crystal & case & method & remark & Gibbs free energy of the intermediate (adduct) relative to the separated reactants at 25 °C [kJ/mol] & relative Gibbs energy of the post-reaction complex (25 °C, separated reactants as zero) [kJ/mol] \\
\hline
reaction of the F⁻ ion with SiH(SiH3)2-H (a cluster model of Si) in water that breaks the Si-H bond & no extra explicit H2O, [etchant] = 1 M, associative mechanism & ωB97M-V/SMD//B3LYP-D4 & this method missed its lab check; with so few waters the separated reactants lie too high, so the etchant seems too reactive & -26.7 & 62.2 \\